First-principles data

compound; symmetry; system; theory; remark; result
wurtzite AlN with Sr on 12.5% of the cation sites and Sn on 12.5% of the cation sites; -; stress-free, one quasi-random Al36Sr6Sn6N48 cell, lowest unconstrained path found for polarization reversal in 48 formula units; r2SCAN+rVV10; not checked against measurements; switching barrier Eb 68.5 meV per formula unit
α-cristobalite SiO2(101) at a hydroxyl coverage of 4.9 nm⁻² (one OH per silanol Si); -; reaction O-H* + B(NMe2)3 → O-B(NMe2)2* + HNMe2 (first ligand exchange), 1.63 nm² cell; r2SCAN+rVV10; -; "TS bond length of the new H-N bond 1.02 angstrom; TS bond length of the new B-O bond 2.19 angstrom; saddle-point distance R(O···H) of the bond broken in the reaction 2.25 angstrom; saddle-point distance R(B···N) of the bond broken in the reaction 1.60 angstrom"
bare (100) face of MgO; -; "O atom (bonded to H and C, and to Mg of the surface; donating an H bond to O) of intact adsorbed hexafluoroacetylacetone (enol), coverage 0.71 per nm²"; PBEsol ΔSCF on r2SCAN+rVV10 geometries; "not checked against measurements; at best metastable, as a reacted form is lower; a bond of the surface opens"; core-level O 1s binding-energy shift relative to O bonded to H and C in gaseous Hhfac -3.45 eV
anatase TiO2; -; Cr replacing Ti (Cr_Ti), net spin 1 μB at charge +3 and 2 μB at charge +2; DFT-HSE06; "the same atoms are lower as another defect; the spin is unsure; the carrier changes its orbital on the way; from an extrapolated curve; such barriers missed their lab check, and real ones can be far lower"; classical thermal barrier for electron capture from the 1D configuration-coordinate model, starting charge state +3 1.01 eV
Hf1 O4 Zr1; No. 7; F–Y defect pair (F_O–Y_Zr), polar orthorhombic phase, Hf and Zr in alternate (001) planes, charge -1, spin 1/2, on the O site with 1 Hf and 2 Zr at a mean 2.11 Å, about C1 symmetry, nucleus: Zr with 6 O at 2.11 to 2.40 Å and 1 F at 2.19 Å, with the most spin; r2SCAN on HSE06 geometries; this charge is never the stable one; spin density integrated over the atom's Voronoi cell 0.424 electrons
a-GaZnO (Ga:Zn = 1:2); -; "Ga atom (with a share of the trapped electrons; neighbours O at 1.86, 1.87 and 1.99 Å; nearest metal Zn at 2.44 Å; 2.39 Å from the defect) at interstitial H (charge -1; as a hydroxyl; nearest metals Ga at 2.4 Å, Zn at 2.5 Å, Zn at 2.5 Å, Zn at 2.7 Å and Zn at 2.7 Å)"; r2SCAN ΔSCF; "not checked against measurements; a learned potential made the glass; metals trap two of the electrons, and in HSE06 such forms are almost never as stable as charge +1; includes a lasting rearrangement of the glass; without the cell's charged background, about 0.2 eV higher per unit of positive charge"; Ga 2p core-level shift (CLS) from the mean Ga binding energy in the pristine film -0.55 eV
aqueous cleavage of the Si-O bond of Si(NH2)(OH)2-OSiH3 (a cluster model of silicon oxynitride) by HO2⁻ (keeping its O-O bond); -; 3 further explicit waters, etchant at 1 mol/L, associative path; PBE0-D3(BJ)/SMD//B3LYP-D4; "this method missed its lab check; the change with temperature is unreliable"; log10 of the Eyring rate constant per bond (s⁻¹) at 80 °C and 1 M etchant 5.0
bare GaN(10-10); -; "gain peak (mostly the rock of CH3 bonded to N; the 2nd highest in wavenumber of 4 such) in the infrared difference spectrum (after less before, reacting groups only, field normal to the surface, 20 cm-1 line width) of the step Hf(NMe2)4 → Hf(NMe2)3* + NMe2*, 1.0 nm² cell"; r2SCAN+rVV10; the product may have lower forms; harmonic vibrational frequency 1238 cm-1
a-InZnO (In:Zn = 1:1); -; "O atom (of a hydroxyl; neighbours In at 2.07 Å (which has 5 O), In at 2.30 Å (6 O), In at 2.47 Å (6 O); H at 1.010 Å; 1.01 Å from the defect) at interstitial H (charge +1; as a hydroxyl; nearest metals In at 2.6 Å, Zn at 2.6 Å, In at 2.6 Å, In at 2.7 Å and In at 3.2 Å), 1 eV broadening, energy scale calibrated to ZnO's measured peak"; r2SCAN with a full core hole; "not checked against measurements; a learned potential made the glass"; "σ_peak (O K-edge absorption, 1st of 3 peaks) 0.79 Mb; O K-edge XAS peak cross-section (peak 2 of 3) 1.15 Mb; O K-edge XANES intensity at the top of peak 3 of 3 (as a cross section) 0.89 Mb"
H2* → 2 H* on MeCp-precovered Rh(211) (2.2 MeCp nm⁻²); -; 1.78 nm² cell; RPBE//rev-vdW-DF2; "any barrier to entering the layer is left out; no saddle, as the path falls straight to the products"; peak energy of the proposed reaction pathway with respect to the gaseous reactant 0.04 eV
bare (0001)-oriented cobalt surface; -; ordered monolayer of the thiol C11H22S (R-SH → RS* + ½ H2, R = undec-10-enyl), 4.76 molecules per nm², 1 per cell; r2SCAN+rVV10 on rev-vdW-DF2 geometries; not checked against measurements; "per-molecule reaction energy ΔEr (from the uncoated surface and gaseous reactant, ΔEr < 0 favorable) -2.54 eV; work function of the bare surface 5.09 eV"
C1 Ti1; No. 225; O_i migration, at rest O takes a site of C and pushes that atom out; r2SCAN+rVV10 + harmonic transition-state theory on rescaled r2SCAN geometries and vibrations; "not checked against measurements; a lower path may have been missed; most of the impurity would be trapped at vacancies, so a measured diffusivity would be lower"; "log₁₀ D (D in m²/s) at 100 °C -65.6; log₁₀ D (D in m²/s) at 400 °C -39.8; log₁₀ D (D in m²/s) at 800 °C -27.9; Arrhenius activation energy Ea of diffusion at 400 °C 4.28 eV; base-10 logarithm of the Arrhenius prefactor for diffusion in m²/s at 400 °C -7.8"
monoclinic HfO2; No. 14; F–Y defect pair (F_O–Y_Hf), charge +1, spin 1/2, on the O site with 3 Hf at a mean 2.08 Å, about C1 symmetry, nucleus: O with 3 Hf at 2.04 to 2.16 Å, 2.83 Å from the atom with the most spin; PBEsol on HSE06 geometries; the sign means little, as η is near 1; nuclear quadrupole coupling constant of ¹⁷O -0.98 MHz
amorphous In-Ga-Zn oxide (In:Ga:Zn = 10:1:1); -; "In atom (bonded to 5 O; 3.51 Å from the defect) at an O vacancy holding one H (charge -1; as H on metal; the missing O was bonded to 3 In and 1 Ga; nearest metals In at 1.8 Å, Ga at 1.9 Å, In at 2.4 Å, In at 2.8 Å and In at 3.4 Å)"; LAK on r2SCAN geometries; "such values missed their lab check, which had only other elements; a learned potential made the glass; it may ionize in a larger cell; metals trap two of the electrons, and in HSE06 such forms are almost never as stable as charge +1"; C_Q (e²qQ/h) of ¹¹⁵In -143 MHz
hydroxylated (0001) surface of α-Al2O3 at a bridging OH coverage of 15.3 nm⁻²; -; "band of the O-H stretch of OH bonded to two Al (the lower in wavenumber of 2 such; 3 modes per cell) at the reacting site before the step Ru(dmbd)(CO)3 → Ru(dmbd)(CO)2* + CO (dmbd = 2,3-dimethylbutadiene), 1.4 nm² cell"; rev-vdW-DF2; not checked against measurements; out-of-plane IR intensity per cell 19 km/mol
amorphous In-Ga-Zn oxide (In:Ga:Zn = 3:1:1); -; "O atom (of a hydroxyl; neighbours In at 2.21 Å (which has 6 O), In at 2.23 Å (6 O), In at 2.29 Å (6 O); H at 0.972 Å; 0.97 Å from the defect) at interstitial H (charge +1; as a hydroxyl; nearest metals In at 2.6 Å, In at 2.6 Å, In at 2.6 Å, Ga at 2.7 Å and In at 2.8 Å)"; r2SCAN with a full core hole; "such values missed their lab check; a learned potential made the glass; includes a lasting rearrangement of the glass"; "change in oxygen K-edge X-ray absorption onset energy from that of the same atom without the defect 1.85 eV; O K-edge XANES centroid shift (same atom, with defect minus without) 0.59 eV"
In-Ga-Zn oxide (amorphous, 3:1:2 metal atomic ratio); -; "Zn atom (bonded to 5 O; 3.76 Å from the defect) at an O vacancy with one H 4.0 Å away (charge -1; as H on metal; the missing O was bonded to 2 In and 2 Zn; the metals nearest to the vacant site are In at 1.3 Å, In at 1.7 Å, In at 2.8 Å, Zn at 3.8 Å and Ga at 3.8 Å)"; DFT-r2SCAN; "such values missed their lab check; a learned potential made the glass; metals trap two of the electrons, and in HSE06 such forms are almost never as stable as charge +1"; "⁶⁷Zn NMR quadrupolar coupling parameter C_Q 9.2 MHz; quadrupole asymmetry parameter η 0.67"
Ir(acac)(CO)2* → Ir(CO)2* + acac* on Ir(111) with 11.2 Al per nm² preadsorbed; -; 1.61 nm² cell, acac: acetylacetonate; rev-vdW-DF2; "this method missed its lab check on clean surfaces' barriers; the surface itself rearranges; the layer rearranges into a higher form than its reference, and a lower one may exist; the search may have missed a lower arrangement of the layer; no saddle was found on the path"; peak energy of the proposed reaction pathway with respect to the gaseous reactant -3.81 eV
amorphous In-Ga oxide (In:Ga = 1:1); -; "In atom (neighbours O at 2.11, 2.15, 2.17, 2.28 and 2.31 Å; H at 1.77 Å; nearest metal Ga at 3.04 Å; 1.77 Å from the defect) at interstitial H (charge -1; as H on metal; nearest metals In at 1.8 Å, In at 2.1 Å, Ga at 2.7 Å, In at 3.2 Å and Ga at 3.4 Å)"; r2SCAN ΔSCF; "not checked against measurements; a learned potential made the glass; usually not the lowest form at this charge; includes a lasting rearrangement of the glass; without the cell's charged background, about 0.2 eV higher per unit of positive charge"; In 3d core-level shift (CLS) from the mean In binding energy in the pristine film -0.44 eV
HfO2:Ca (Pca2₁, 6.25% cation-site substitution, 3.12% of O sites vacant for charge balance); -; (111) film at -2% biaxial strain, one quasi-random Hf30Ca2O62 cell, uniform polarization reversal with oxygen crossing the cation planes, through Pbcm; HSE06 on r2SCAN+rVV10 geometries; -; calculated Eg (at the transition state) 4.98 eV
As on Ga's site with added H near the interface of Al2O3 on cation-terminated In0.5Ga0.5As(001); -; 0.6 Å into the In0.5Ga0.5As from interface 1, the upper cation-terminated (001) face of In0.5Ga0.5As against Al2O3; DFT-HSE06; "one site in one model; shallow levels aren't counted; the passivant doesn't stay bonded at the defect; includes a wider rearrangement of the stack"; charge state stable throughout the band gap of In0.5Ga0.5As 1 e
step in which adsorbed CH2CHCHO and adsorbed O react to give adsorbed CH2CHCO and adsorbed OH on Ni(111); -; -; optB88-vdW//rev-vdW-DF2; the same calculation in rev-vdW-DF2 missed its lab check; Ea relative to separately adsorbed reactants 1.49 eV
bare (010) surface of β-Ga2O3; -; "etch step *GaF + HF(g) → *GaF-F + H (on 1 O), where F is shared with Ga (HF splitting its H-F bond; once the site has reacted with 1 HF), 1.37 nm² cell"; r2SCAN+rVV10; "the molecule first splits at other atoms; the saddle covers only a later part of the step; the surface is metastable, as it has a lower form; charges from the smooth valence density"; transition-state Bader charge summed over all atoms of the incoming gas -0.06 e
Ge1 Te1; No. 160; polar rhombohedral structure, in compression along [0001], other stresses relaxed; DFT-r2SCAN; past the first instability in r2SCAN; "E_strain at 8% compressive strain 19.1 meV atom⁻¹; E_strain at 10% compressive strain 32.0 meV atom⁻¹; E_strain at 12% compressive strain 48.7 meV atom⁻¹; E_strain at 14% compressive strain 67.8 meV atom⁻¹; E_strain at 16% compressive strain 89.0 meV atom⁻¹; E_strain at 18% compressive strain 112.7 meV atom⁻¹"